DFT results

| Crystal | Symmetry | System | Functional | Calculated widest DOS gap near the Fermi level EF [eV] | Calculated energy gap between occupied and unoccupied states [eV] |
|---|---|---|---|---|---|
| CsZn₄P₃ | P4/mmm | Sr(Cs) center, 1 out of 4 | hybrid DFT (HSE06) | 0.405 | 0.000 |
| Ti₃Pt₃GeSi₂ | Imm2 | vanadium replacing Ti (site 1 of 2), 1 out of 12 | DFT (PBEsol) | 0.607 | 0.000 |